Task: estimate the DFT (r2SCAN) result for Sc4InS2 [Cmcm].
Answer: volume 20.6 Å³/atom

Task: estimate the r²SCAN+rVV10 result for Cs2BeSe2 [Cmmm].
Answer: vibrational free energy (50 K) 27 meV/atom, vibrational free energy (100 K) 17 meV/atom, vibrational free energy (200 K) -17 meV/atom, vibrational free energy (298 K) -61 meV/atom, vibrational free energy (600 K) -240 meV/atom and vibrational free energy (1000 K) -534 meV/atom

Q: What does r²SCAN+SOC give for electrons in CsLuCdTe3 [Cmcm]?
A: The Seebeck coefficient at 900 K (doping 1e+18 per cm³) is -620 μV/K, the Seebeck coefficient at 900 K (doping 1e+19 per cm³) is -422 μV/K, the Seebeck coefficient at 900 K (doping 1e+20 per cm³) is -229 μV/K and the Seebeck coefficient at 900 K (doping 1e+21 per cm³) is -80 μV/K.

Task: estimate the DFT (r2SCAN) result for Ta3CoAl2C [Fd-3m].
Answer: plasma energy 2.4 eV, root mean square Fermi speed 0.30 ×10⁶ m/s, coupling weighted logarithmic mean phonon energy 20 meV, coupling weighted root mean square phonon energy 32 meV, lambda times mean square phonon energy 270 meV² and phonon energy below which half of lambda lies 17 meV

Q: What does DFT (r2SCAN) give for NaZnSiO3(OH) [P2_12_12_1]?
A: The rms displacement at 298 K (Na, a) is 0.120 Å, the rms displacement at 298 K (Na, b) is 0.139 Å, the rms displacement at 298 K (Na, c) is 0.136 Å, the rms displacement at 298 K (Zn, a) is 0.092 Å, the rms displacement at 298 K (Zn, b) is 0.090 Å and the rms displacement at 298 K (Zn, c) is 0.089 Å.

Task: estimate the r²SCAN+rVV10 result for BaCuSb [P6_3/mmc] (remark: without LO-TO splitting).
Answer: highest zone-center phonon frequency 168 cm-1

Q: What does r²SCAN+U+rVV10 give for W2NCl8 [P-1]?
A: The volume is 24.4 Å³/atom.

Task: estimate the r²SCAN+rVV10 and r²SCAN result for Ba2ScGaS5 [Cmc2_1] (remark: signs depend on the cell's orientation).
Answer: piezoelectric stress coefficient (e15) 0.05 C/m², piezoelectric stress coefficient (e24) -0.04 C/m², piezoelectric stress coefficient (e31) -0.02 C/m², piezoelectric stress coefficient (e32) 0.29 C/m² and piezoelectric stress coefficient (e33) -0.12 C/m²

Q: What does DFT (r2SCAN) give for Y4C7 [P2_1/c] (T = 600 K)?
A: The lattice thermal conductivity (a) is 3.9 W/(m K), the lattice thermal conductivity (b) is 1.6 W/(m K) and the lattice thermal conductivity (c) is 2.1 W/(m K).

Q: What does DFT (r2SCAN) give for TaW3 [Cmcm]?
A: The percent change of axes for 1 percent of volume (a) is 0.35, the percent change of axes for 1 percent of volume (b) is 0.34 and the percent change of axes for 1 percent of volume (c) is 0.31.

Q: What does DFT (r2SCAN) give for CaY2SnO6 [R3]?
A: The spontaneous polarisation is 77.3 μC/cm², the switching barrier upper bound is 111 meV/atom, the polar well depth upper bound is 40.6 meV/atom, the ideal switching field upper bound is 61.6 MV/cm and the non-polar reference's energy above the crystal is 40.6 meV/atom.

Q: What does DFT (r2SCAN) give for Y3InO6 [R-3] (T = 300 K)?
A: The frequency below which heat is carried in 100 nm grains (50%) is 86 cm-1 and the frequency below which heat is carried in 100 nm grains (90%) is 205 cm-1.